{"compound": "amorphous Ge49Te27Se24", "method": "r2SCAN with HSE06's shift", "remark": "a learned potential made the glass; this method failed a lab check: Tauc gap, between like materials", "theoretical E_g (Tauc) [eV]": 0.459}